NaGaCl3Br [Cc] by HSE06 hybrid DFT (remark: doubtful: it includes the strain energy of another functional's geometry) => energy relative to the P1 order -2.654 meV/atom
Cs2H2SSe [P-1], P-1-ordered, unlike-pair fraction 0% by r2SCAN meta-GGA (remark: doubtful: a label or description may not fit the structure that was computed) => energy relative to the P1 order -1.176 meV/atom
Cd2SnSe3S [Cm], Cm order with 67% unlike pairs by PET-OMAD-S (machine-learned potential) => energy relative to the P1 order 9.261 meV/atom
Y2CBrCl [Cm], R3m ordering by vdW-DF2 (remark: doubtful: it includes the strain energy of another functional's geometry) => energy relative to the P1 order 2.080 meV/atom
Zn2In2GaGe [P-1], P-1-ordered, unlike-pair fraction 67% by DFT-LDA (remark: doubtful: it includes the strain energy of another functional's geometry) => energy relative to the P1 order 4.057 meV/atom
Ag2ZnAsSeS3 [Cc] by WC (remark: doubtful: it includes the strain energy of another functional's geometry) => energy relative to the P1 order 6.216 meV/atom
Se3S [C2], C2-ordered, unlike-pair fraction 50% by rev-vdW-DF2 => energy relative to the P1 order -3.155 meV/atom
SrAg2GeS3Se [P2] by PBEsol+D3 (remark: doubtful: it includes the strain energy of another functional's geometry) => energy relative to the P1 order 0.781 meV/atom
SrAg2SnS3Se [P21] by vdW-DF-cx (remark: doubtful: it includes the strain energy of another functional's geometry) => energy relative to the P1 order -0.962 meV/atom